First-principles data

[hybrid DFT (HSE06)] BN (F-43m), C on B's site next to C on N's site, charge +1, spin 1/2, about Cs symmetry, nucleus: N with 4 B at 1.53 to 1.58 Å, 2.65 Å from the atom with the most spin: integrated p spin density inside the atomic PAW sphere = 0.026 electrons
[HSE06 ΔSCF on r2SCAN+rVV10 geometries] clean (10-10)-oriented AlN surface, C atom (in C8H24N4Ta; bonded to 3 H and N; C-N 1.48 Å; one of 6 alike) of reacted Ta(NMe2)5 (split into C8H24N4Ta (on Al and N) and C2H6N (on Al)), coverage 0.59 × 10¹⁴ cm⁻² (remark: not checked against measurements; other products may be lower): C 1s binding energy shift with respect to C bonded to 3 H and N in gaseous pentakis(dimethylamido)tantalum = 0.54 eV
[LAK on r2SCAN geometries] amorphous oxide with a metal composition of In:Ga:Zn = 1:3:6, Zn atom (bonded to 4 O; 3.90 Å from the defect) at an O vacancy (charge +2; the missing O was bonded to 4 Zn; nearest metals Zn at 2.1 Å, Zn at 2.6 Å, Zn at 2.8 Å, Zn at 2.9 Å and Ga at 3.5 Å) (remark: such values missed their lab check; a learned potential made the glass): ⁶⁷Zn C_Q = 27.6 MHz
[RPBE on r2SCAN geometries] OsAl (Pm-3m), Sc diffusion by exchange with a vacancy, starting from Sc_Os + V_Os, lowest-energy pair with Sc moved to the Al site (remark: not checked against measurements; an upper bound; activation energies built on it missed their lab check): 3D migration barrier = 2.68 eV, highest transition-state energy among the impurity hops, referenced to the ground-state impurity–vacancy complex = 1.53 eV
[DFT (r2SCAN)] RuSi (Pm-3m), freestanding 3.06-nm-thick (100)-oriented thin film, 21 atomic layers, Si-terminated on both sides, T = 300 K, transport along [011] (remark: not checked against measurements): ballistic electrical conductance per unit width with a rigid -0.2 eV shift of the Fermi level = 20.5 G₀/nm, ballistic electrical conductance per unit width with a rigid -0.1 eV shift of the Fermi level = 19.6 G₀/nm, ballistic electrical conductance per unit width with a rigid +0.1 eV shift of the Fermi level = 17.3 G₀/nm, ballistic electrical conductance per unit width with a rigid +0.2 eV shift of the Fermi level = 16.7 G₀/nm
[DFT (r2SCAN)] a-InGaO (In:Ga = 1:5), Ga atom (bonded to 4 O; to 5 O without the defect; 2.78 Å from the defect) at interstitial H (charge -1; as a hydroxyl; nearest metals Ga at 2.6 Å, In at 2.7 Å, Ga at 2.8 Å, Ga at 2.9 Å and Ga at 3.2 Å) (remark: such values missed their lab check; a learned potential made the glass; metals trap two of the electrons, and in HSE06 such forms are almost never as stable as charge +1; includes a lasting rearrangement of the glass): C_Q (e²qQ/h) of ⁷¹Ga = 26.2 MHz, η (EFG) = 0.19
[DFT (r2SCAN)] β-Ga2O3 (C2/m), Ir on Ga's site, in its lowest form at each charge (remark: the supercell may bias an open shell's anisotropy; not checked against measurements): formation energy shift per percent of tensile biaxial (001) strain, q = +1, at EF = EV = -50 meV/%, first derivative of the defect formation energy with respect to tensile strain, [100] uniaxial stress, q = +1, Fermi level pinned at the top of the valence band = 7 meV/%
[rev-vdW-DF2//r2SCAN+rVV10] clean rutile SnO2(110) surface, etch step *SnCl2 + HCl(g) → *SnCl2-Cl + H (on 1 O) (HCl splitting its H-Cl bond; once the site has reacted with 2 HCl), in-plane cell area of 1.29 nm² (remark: not checked against measurements; sensitive to the slab's thickness): adsorption energy E_ads before reaction (negative = exothermic) = -0.21 eV
[DFT (r2SCAN)] amorphous-phase In2O3, In atom (bonded to 6 O; to 7 O without the defect; 2.39 Å from the defect) at an O vacancy holding one H (charge +1; as H on metal; the missing O was bonded to 4 In; nearest metals In at 2.0 Å, In at 2.4 Å, In at 2.5 Å, In at 2.6 Å and In at 3.4 Å) (remark: not checked against measurements; a learned potential made the glass; without the cell's charged background, about 0.2 eV higher per unit of positive charge; with the core hole its sign may differ): initial-state In 1s core-level binding energy shift relative to the In average in the defect-free film = -0.06 eV, initial-state chemical shift of the In 1s XPS binding energy from the same atom's defect-free value = 0.20 eV
[PBE0-D3(BJ)//ωB97X-D3(BJ)] the gas-phase dissociative ionization e⁻ + MnEt(CO)5 → Mn(CO)5 + C2H5⁺ + 2 e⁻ (remark: not checked against measurements): thermochemical threshold at 0 K = 9.77 eV
[r2SCAN ΔSCF on r2SCAN+rVV10 geometries] (0001) surface of ruthenium with every fcc hollow occupied by one hydrogen atom, C atom (in C12H31MoN4, which has no bond to the surface; bonded to 3 H and C; one of 6 alike) of reacted Mo(NtBu)2(NMe2)2 (turned into C12H31MoN4 (with H from the slab, with no bond to the surface)), coverage 0.63 × 10¹⁴ cm⁻² (remark: not checked against measurements; other products may be lower): initial-state part of the C 1s shift (relative to C bonded to 3 H and C in gaseous Mo(NtBu)2(NMe2)2, after adding the adsorbate-free surface's work function) = 1.89 eV
[DD-r2SCAN] HfSiO4 (I41/amd), vanadium (V, which isn't a vacancy) on Hf's site, net spin 1 μB at charge 0 and 2 μB at charge -1 (remark: such values missed their lab check): Franck–Condon shift dFC in charge state 0, from the geometry of charge state -1 = 1.15 eV, Huang–Rhys factor in charge state 0, starting from the geometry of charge state -1 = 24, energy of the effective phonon mode at charge 0, 1D configuration coordinate for the 0/-1 transition = 40 meV, Franck–Condon shift dFC in charge state -1, from the geometry of charge state 0 = 1.37 eV, Huang–Rhys factor in charge state -1, starting from the geometry of charge state 0 = 33, energy of the effective phonon mode at charge -1, 1D configuration coordinate for the 0/-1 transition = 36 meV
[optB86b-vdW on r2SCAN geometries] Ni3Si (Pm-3m), W diffusion by exchange with a vacancy, substitutional on the Ni site, paired with V_Ni (remark: the same calculation in r2SCAN missed its lab check; an upper bound): activation energy of diffusion at a fixed vacancy concentration = 0.67 eV
[hybrid DFT (HSE06)] Ga7AlAs8 (F-43m), Mo interstitial defect (Mo_i), ordered alloy (remark: a lower state may be missing; this method missed its lab check on levels): no-phonon line energy for hole trapping by the defect in charge state 0 = 0.85 eV
[r2SCAN on HSE06 geometries] monoclinic ZrO2, H interstitial defect complexed with a La-for-Zr substitution (H_i–La_Zr), charge -1, spin 1/2, about C1 symmetry, nucleus: Zr with 7 O at 2.14 to 2.23 Å and 1 H at 2.37 Å, with the most spin (remark: this charge is never the stable one): ∫(ρ↑ − ρ↓) dV over the atom's Voronoi cell = 0.345 electrons
[DFT-PBEsol] H-saturated Si0.5Ge0.5(100)-(2×1) with one H per dimerized surface atom, band of the N-C stretch of CH3 bonded to N (mixed with the C-C stretch of CH3 bonded to C; 3 modes per cell) at the reacting site after the step Si-H* + Hf(NEtMe)4 → Si-Hf(NEtMe)3* + HNEtMe, simulation cell of 1.2 nm² (remark: not checked against measurements; one random arrangement of the alloy; the product may have lower forms; rough, from few k-points): in-plane infrared intensity Ix + Iy per cell = 210 km/mol
[r2SCAN+rVV10 on rev-vdW-DF2 geometries] clean Ta(110) single-crystal surface, ordered monolayer of the carboxylic acid C12H24O3 (R-COOH → RCOO* + ½ H2, R = 11-hydroxyundecyl), molecular coverage 4.35 nm⁻², 1 per periodic cell (remark: not checked against measurements; a carboxylate has bent over, and binds through its carbon too): per-molecule reaction energy ΔEr (from the uncoated surface and gaseous reactant, ΔEr < 0 favorable) = -4.64 eV
[HSE06 on r2SCAN geometries] a-GaZnO (Ga:Zn = 1:5), Zn atom (bonded to 4 O; 3.96 Å from the defect) at an O vacancy holding two H (charge +2; as one H on metal and a hydroxyl; the missing O was bonded to 1 Ga and 3 Zn; nearest metals Ga at 1.8 Å, Zn at 1.9 Å, Zn at 2.5 Å, Ga at 3.2 Å and Zn at 3.2 Å) (remark: such values missed their lab check; a learned potential made the glass): ⁶⁷Zn C_Q = 22.3 MHz
[optB88-vdW//rev-vdW-DF2] SiH3N(CH3)2* on Ni/Si-terminated NiSi(111) precovered with 2.6 PF3/nm², A = 1.16 nm² (remark: the same calculation in rev-vdW-DF2 missed its lab check on clean surfaces; the layer rearranges into a higher form than its reference, and a lower one may exist; an adsorbed state may be short-lived; it may split as it lands; it binds differently on the clean surface): adsorption energy difference from the bare surface (positive if weaker) = 0.04 eV
[hybrid DFT (HSE06)] O dangling bond (one Si neighbour) near the interface of SiO2 on Si-matched strained Si0.5Ge0.5(001), 5.3 Å into the amorphous SiO2 from interface 1, total charge 0, reaction: O-H + H′2 → O-H′ + HH′ (remark: one path at one site in one model; the reactants have a lower arrangement; the products have a lower arrangement; this method missed its lab check): reaction energy = -0.09 eV
[DD-PBE0 on HSE06 geometries] HfO2 (Pca21), Ta-for-Hf substitution complexed with a La-for-Hf substitution (TaHf–LaHf), charge -1, spin 1/2, about C1 symmetry, nucleus: Ta with 7 O at 1.94 to 2.26 Å, part of the defect and with the most spin (remark: transition-metal guests' couplings missed their lab check; much of the isotropic part may be the PAW potential's error; the PAW potential made test molecules' isotropic parts too large; the electron may be partly the host's own; the orbital term is left out, and may be large; the isotropic part lacks core polarization): A_iso(¹⁸¹Ta) = -500 MHz
[r2SCAN+rVV10 with HSE06 band edges] 2H-MoSe2 (P63/mmc), Mn on Mo's site (remark: this method missed its lab check on levels): no-phonon line energy for hole trapping by the defect in charge state -1 = 0.85 eV, reorganisation energy λ for hole capture by a centre of charge -1 = 0.04 eV, emission FWHM at 300 K for hole capture in charge state -1 = 0.11 eV
[r2SCAN with a full core hole] a-GaZnO (Ga:Zn = 2:1), O atom (neighbours Ga at 1.83 Å (which has 4 O), Zn at 1.86 Å (4 O), Zn at 1.95 Å (4 O)), melt-quench model no. 6, without defects, 1 eV smearing, energy calibration from the experimental ZnO peak position (remark: not checked against measurements; a learned potential made the glass): oxygen K-edge photoabsorption cross section at peak 1 of 3 = 0.78 Mb, absolute height of the 2nd of 3 peaks in the oxygen K-edge absorption spectrum = 0.94 Mb, O K-edge XANES intensity at the top of peak 3 of 3 (as a cross section) = 1.00 Mb
[DFT (r2SCAN)] α-quartz SiO2, Hf-for-Si substitution complexed with a C-for-Si substitution (HfSi–CSi), ground-state structure at each charge state q (remark: the supercell may bias an open shell's anisotropy; not checked against measurements): formation energy shift per percent of tensile biaxial (001) strain, q = +1, at EF = EV = -85 meV/%, rate of change of the formation energy with uniaxial-stress tensile strain along [100], q = +1, Fermi energy at the valence band edge, lowest value over orientations = -44 meV/%, maximum strain derivative of the defect formation energy over orientations, uniaxial tension along [100], charge state +1, Fermi level at the VBM = -17 meV/%
[HSE06-D3(BJ)//r2SCAN+rVV10] LaF3(0001) slab, reaction La* + 3 F* + 3 NH3(g) → La vacancy + La(NH2)3(g) + 3 HF(g) at a top La atom (originally bonded to 9 F), cell area 1.33 nm² (remark: r2SCAN+rVV10 missed its lab check on which materials etch): ΔE_overall per atom removed = 10.39 eV
[r2SCAN on HSE06 geometries] periclase (MgO), Mg vacancy complexed with an Al-for-Mg substitution (VMg–AlMg), charge +1, spin 1, about C2v symmetry, nucleus: Mg with 6 O at 2.05 to 2.14 Å, 2.14 Å from the atom with the most spin, mean of 4 alike: ∫(ρ↑ − ρ↓) dV over the atom's Voronoi cell = -0.005 electrons
[r2SCAN with semicore states] a-InGaO (In:Ga = 1:2), O atom (bonded to 1 In and 2 Ga at 1.84 to 2.16 Å), sample 8, generated by quenching, no defect introduced (remark: such values missed their lab check; a learned potential made the glass): ¹⁷O quadrupole coupling C_Q (eQV_zz/h) = 5.50 MHz
[hybrid DFT (HSE06)] c-Si, substitutional Pt impurity complexed with a substitutional Ge impurity (PtSi–GeSi), N↑ − N↓ equivalent to 0 μB at q = 0 and 1 μB at q = -1 (remark: the spin is unsure; the pair isn't bound at some charges): (0/-1) charge transition level above the VBM = 0.93 eV, (0/-1) charge transition level below the CBM = 0.21 eV
[LC-ωPBE] two-Si-backed N dangling-bond trap near Si3N4 on polar-face GaN, 3.3 Å into the amorphous Si3N4 from interface 1, the Ga face, (0001), of GaN against Si3N4, total charge 0, reaction: N• + H2 → N-H + H (remark: one path at one site in one model; not checked against measurements): forward activation energy = 0.33 eV, back-reaction barrier, Eb,rev = 1.03 eV, reaction energy = -0.71 eV
[r2SCAN ΔSCF on r2SCAN+rVV10 geometries] clean (110)-oriented In0.5Ga0.5As surface, F atom (bonded to In of the surface) of reacted SF6 (split into F3S (with no bond to the surface), F (on In), F (on As) and F (on Ga)), coverage 0.69 × 10¹⁴ cm⁻² (remark: not checked against measurements; the alloy is an ordered stand-in; other products may be lower): F 1s binding energy shift relative to F bonded to S in gas-phase SF6 = -5.68 eV, initial-state component of the F 1s binding energy shift with respect to F bound to S in gaseous SF6 = -2.44 eV, final-state contribution to the F 1s core-level shift relative to F bonded to S in gas-phase SF6 = -3.24 eV
[DFT-PBEsol] uncovered (110) face of molybdenum, band of the Si-H stretch of SiH bonded to three Mo (one mode per cell) at the reacting site after the step SiH3(NiPr2) → SiH3* + NiPr2*, simulation cell of 1.1 nm² (remark: such values missed their lab check in r2SCAN+rVV10; the product may have lower forms): harmonic wavenumber = 2100 cm-1
[DFT (r2SCAN)] hydroxylated α-Al2O3 (0001) slab with 15.3 bridging OH per square nanometre, recoil ejection of H from the surface, PKA: outermost H with 1 H–O bond to the surface, direction: outward normal, cell: 1.37 nm², temperature: 0 K: d(H–O) for the bond to the surface before the kick = 0.96 Å, q_Bader of the kicked H (before the kick) = 0.64 e, mean Bader charge ⟨q_O⟩ of its bonding partners before the recoil = -1.47 e